First-principles data

Within DFT-r2SCAN, a Ga atom (bonded to 4 O; 3.34 Å from the defect) at interstitial H (charge -1; as H on metal; nearest metals In at 1.8 Å, In at 2.0 Å, Ga at 3.3 Å, Ga at 3.4 Å and Ga at 3.5 Å) in amorphous In-Ga oxide (In:Ga = 3:1) (remark: not checked against measurements; a learned potential made the glass; usually not the lowest form at this charge; includes a lasting rearrangement of the glass; without the cell's charged background, about 0.2 eV higher per unit of positive charge; with the core hole its sign may differ) is found to have an initial-state Ga 1s binding-energy shift (relative to its element's mean in the defect-free film) of 0.01 eV and an initial-state Ga 1s binding-energy shift (relative to the same atom without the defect) of 0.01 eV.